P at the (210)[001] Σ5 STGB of bcc W, substitutional solute on the W site, 1.11 atoms nm⁻² / LAK + Landauer transport (remark: the same calculation in r2SCAN missed its lab check on pure metals' clean boundaries; the functionals differ widely on the added resistance; may not be converged) / RA_doped − RA_clean: 0.12 fΩ m² / specific resistance: 1.72 fΩ m² / mean electron reflectivity: 56.2 % / specific Landauer conductance (per unit area): 0.3273 ×10¹⁵ S/m²
Sn-decorated Σ3(111)/[1-10] coherent twin GB in fcc-Ir, substitutional solute on the Ir site, 1.3 atoms nm⁻² / LAK + Landauer transport (remark: the same calculation in r2SCAN missed its lab check on pure metals' clean boundaries; may not be converged) / RA_doped − RA_clean: 0.105 fΩ m² / specific resistance: 0.205 fΩ m² / mean electron reflectivity: 27.6 % / specific Landauer conductance (per unit area): 1.347 ×10¹⁵ S/m²
Ru substituting for Co at the Σ3 (112)[1-10] symmetric tilt grain boundary of fluorite CoSi2, number of solute atoms per unit GB area = 0.96 nm⁻² / r²SCAN + Landauer transport (remark: this method missed its lab check on pure metals' clean boundaries; may not be converged) / RA_doped − RA_clean: 0.12 fΩ m² / specific resistance: 1.83 fΩ m² / mean electron reflectivity: 59.7 % / specific Landauer conductance (per unit area): 0.3265 ×10¹⁵ S/m²
Co substituting for Al at the Σ11 (113)[1-10] symmetric tilt grain boundary in L12 Al3Sc, 0.9 solute atoms per nm² / r²SCAN + Landauer transport (remark: this method missed its lab check on pure metals' clean boundaries; the solute hardly binds there; the solute's site lies off the boundary plane; what a magnetic solute adds depends strongly on the functional; the functionals differ on the solute's moment; may not be converged) / RA_doped − RA_clean: 0.030 fΩ m² / specific resistance: 1.77 fΩ m² / mean electron reflectivity: 50.3 % / specific Landauer conductance (per unit area): 0.2841 ×10¹⁵ S/m²
Ta-decorated Σ3(111)/[1-10] coherent twin GB in fcc-Rh, substitutional solute on the Rh site, 5.33 atoms nm⁻² / PBEsol + Landauer transport (remark: the same calculation in r2SCAN missed its lab check on pure metals' clean boundaries; may not be converged) / RA_doped − RA_clean: 0.252 fΩ m² / specific resistance: 0.330 fΩ m² / mean electron reflectivity: 42.1 % / specific Landauer conductance (per unit area): 1.276 ×10¹⁵ S/m²
W-substituted Σ5 (210)[001] STGB (Ru site) of CsCl-type RuAl, number of solute atoms per unit GB area = 2.51 nm⁻² / PBEsol + Landauer transport (remark: the same calculation in r2SCAN missed its lab check on pure metals' clean boundaries; the solute changed the boundary's structure; may not be converged) / RA_doped − RA_clean: 1.18 fΩ m² / specific resistance: 2.88 fΩ m² / mean electron reflectivity: 79.4 % / specific Landauer conductance (per unit area): 0.2755 ×10¹⁵ S/m²
Si at the Σ11 (332)[1-10] symmetric tilt grain boundary in fcc Cu, substituting for Cu, 3.34 solute atoms per nm² / r²SCAN + Landauer transport (remark: this method missed its lab check on pure metals' clean boundaries; may not be converged) / RA_doped − RA_clean: 0.091 fΩ m² / specific resistance: 0.273 fΩ m² / mean electron reflectivity: 23.5 % / specific Landauer conductance (per unit area): 0.8588 ×10¹⁵ S/m²
W-for-Si substitution at the (101) twin boundary of MnP-structure NiSi, number of solute atoms per unit GB area = 0.99 nm⁻² / r²SCAN + Landauer transport (remark: this method missed its lab check on pure metals' clean boundaries; a lower structure may exist; may not be converged) / RA_doped − RA_clean: 0.2 fΩ m² / specific resistance: 1.88 fΩ m² / mean electron reflectivity: 54.0 % / specific Landauer conductance (per unit area): 0.2871 ×10¹⁵ S/m²
Ti at the Σ17 (530)[001] symmetric tilt grain boundary in bcc Mo, substituting for Mo, 1.15 solute atoms per nm² / r²SCAN + Landauer transport (remark: this method missed its lab check on pure metals' clean boundaries; the solute hardly binds there; the solute's site lies off the boundary plane; may not be converged) / RA_doped − RA_clean: 0.062 fΩ m² / specific resistance: 0.923 fΩ m² / mean electron reflectivity: 52.5 % / specific Landauer conductance (per unit area): 0.5687 ×10¹⁵ S/m²